Simulation summary

When the band of the skeletal bend at CH bonded to two C and Hf (mixed with the bend of CH bonded to two C and Hf; skeletal bend at Hf bonded to 10 C, Cl and O; the higher in wavenumber of 2 such; 4 modes per cell) at the reacting site after the step O-H* + HfCp2Cl2 → O-Hf(C5H5)2Cl* + HCl on Q³ α-cristobalite SiO₂(101) surface (4.9 SiOH nm⁻²) (in-plane cell area of 1.6 nm²) is calculated with rev-vdW-DF2 (remark: not checked against measurements; the product may have lower forms), the integrated IR absorption intensity per cell, polarised along the surface normal is 1.0 km/mol.
We ran rev-vdW-DF2 on the band of the bend of CH bonded to two C, Pt and Ru (the highest in wavenumber of 8 such; one mode per cell) at the reacting site after the step Pt(MeCp)Me3 → C9H15Pt* + H* (Pt(MeCp)Me3 dissociates at a C-H bond of the ring's methyl) on adsorbate-free Ru(0001) (in-plane cell area of 1.0 nm²) (remark: not checked against measurements; the product may have lower forms) and found that its integrated IR absorption intensity per cell, polarised along the surface normal is 1.2 km/mol.
When the band of the antisymmetric Si-C stretch of CH3 bonded to Si (mixed with the rock of CH3 bonded to Si; 2 modes per cell) at the reacting site after the step N-H* + SiMe3(NMe2) → N-SiMe3* + HNMe2 on GaN(101̄0) surface with each top-layer Ga capped by one NH₂ and each top-layer N by one H (in-plane cell area of 1.0 nm²) is calculated with PBEsol (remark: not checked against measurements; another conformer than in r2SCAN+rVV10; the product may have lower forms; rough, from few k-points), the IR intensity per cell summed over both in-plane directions is 13 km/mol.
When the band of the wag of CH2 bonded to Al and C (mixed with the rock of CH3 bonded to C; 2 modes per cell) at the reacting site after the step O-H* + AlEt3 → O-AlEt2* + C2H6 on hydroxylated (1̄11)-oriented monoclinic HfO₂ surface with 2.3 × 10¹⁴ terminal and 2.3 × 10¹⁴ bridging OH per cm² (in-plane cell area of 1.3 nm²) is calculated with PBEsol (remark: not checked against measurements; the product may have lower forms), the integrated IR absorption intensity per cell, polarised along the surface normal is 3.7 km/mol.
We ran rev-vdW-DF2 on the band of the antisymmetric Al-O stretch of O bonded to three Al and Hf (mixed with the Al-O stretch of O bonded to three Al and Hf; Hf-O stretch of O bonded to three Al and Hf; the lower in wavenumber of 2 such; one mode per cell) at the reacting site before the step HfCl3* → HfCl2* + Cl* (earlier: HfCl4 dissociates at its bond to Cl) on bare α-Al2O3(0001) (1.4 nm² cell) (remark: not checked against measurements; other bonds also changed, which the equation doesn't show) and found that its integrated IR absorption intensity per cell, polarised along the surface normal is 83 km/mol.
We ran rev-vdW-DF2 on the band of the rock of CH3 bonded to C (mixed with the C-C stretch of CH3 bonded to C; the 3rd highest in wavenumber of 4 such; 2 modes per cell) at the reacting site before the step O-AlMe(OiPr)* + H2O → O-Al(OH)(OiPr)* + CH4 (earlier: AlMe2(OiPr) monomer binds at O-H and loses Me as CH4) on amorphous InGaZnO4 with 6.9 OH per nm² (1.2 nm² cell) (remark: not checked against measurements; one small patch, and a learned potential made the glass) and found that its integrated IR absorption intensity per cell, polarised along the surface normal is 0.7 km/mol.
When the band of the symmetric Mo-Si stretch of SiH bonded to three Mo (one mode per cell) at the reacting site before the step SiH3* → SiH2* + H* (earlier: SiH4 dissociates at its bond to H) on bare Mo(110) (1.1 nm² cell) is calculated with r2SCAN+rVV10 (remark: not checked against measurements), the integrated IR absorption intensity per cell, polarised along the surface normal is 2.5 km/mol.
When the band of the C-C stretch of CH2 bonded to C and Si (mixed with the C-C stretch of CH3 bonded to C; rock of CH3 bonded to C; the lower in wavenumber of 2 such; one mode per cell) at the reacting site after the step Si-H* + Si(nPr)Cl3 → Si-Si(nPr)Cl2* + HCl on dimerized Si(100) slab (2×1 reconstruction, one terminal H per dimer atom) (in-plane cell area of 1.2 nm²) is calculated with r2SCAN+rVV10 (remark: not checked against measurements; the product may have lower forms), the integrated IR absorption intensity per cell, polarised along the surface normal is 0.4 km/mol.
We ran rev-vdW-DF2 on the band of the skeletal bend at NH bonded to C and two Cu (mixed with the bend of NH bonded to C and two Cu; one mode per cell) at the reacting site after the step aniline → NHPh* + H* (aniline dissociates at a bond to H) on bare Cu(111) (0.9 nm² cell) (remark: not checked against measurements; the product may have lower forms) and found that its integrated IR absorption intensity per cell, polarised along the surface normal is 1.4 km/mol.
When the band of the bend of NH bonded to Ru and Si (mixed with the bend of CH bonded to two C and Ru; the higher in wavenumber of 2 such; one mode per cell) at the reacting site after the step N-H* + Ru(EtCp)(dmpd) → N-Ru(EtCp)* + Hdmpd (dmpd = 2,4-dimethylpentadienyl) on β-Si₃N₄(0001) surface terminated with 6.0 NH₂ and 6.0 NH per nm² (in-plane cell area of 1.5 nm²) is calculated with PBEsol (remark: not checked against measurements; the product may have lower forms), the integrated IR absorption intensity per cell, polarised along the surface normal is 17 km/mol.
When the band of the bend of OH bonded to Si (mixed with the Si-O stretch of OH bonded to Si; the lower in wavenumber of 2 such; one mode per cell) at the reacting site after the step O-H* + SiMe3(NMe2) → O-SiMe3* + HNMe2 on 4H-SiC(0001), with one OH on each top Si atom (1.0 nm² cell) is calculated with rev-vdW-DF2 (remark: not checked against measurements; an idealized termination; the product may have lower forms), the integrated IR absorption intensity per cell, polarised along the surface normal is 16 km/mol.
When the band of the antisymmetric C-H stretch of CH3 bonded to Si (6 modes per cell) at the reacting site after the step SiMe3(NMe2) → SiMe3* + NMe2* on (1̄11)-oriented monoclinic ZrO₂ with a bare surface (in-plane cell area of 1.3 nm²) is calculated with r2SCAN+rVV10 (remark: not checked against measurements; the product may have lower forms), the integrated IR absorption intensity per cell, polarised along the surface normal is 24 km/mol.
We ran rev-vdW-DF2 on the band of the twist of NH2 bonded to N and Rh (mixed with the rock of NH2 bonded to N and Rh; one mode per cell) at the reacting site after the step N2H4 → NHNH2* + H* (N2H4 dissociates at a bond to H) on adsorbate-free Rh(111) (in-plane cell area of 1.0 nm²) (remark: not checked against measurements; the product may have lower forms) and found that its integrated IR absorption intensity per cell, polarised along the surface normal is 0.0 km/mol.